Computed values

crystal  symmetry  system  theory  remark  photon energy at which absorption reaches 1 per μm [eV]
Na2CuAs  Cmcm  gap: HSE06, wavelength: 589, thickness: 500  r2SCAN+rVV10 with independent particles and HSE06's gap, where absorption reaches 1 per μm  by direct transitions alone, 0.34 eV above the indirect gap  1.62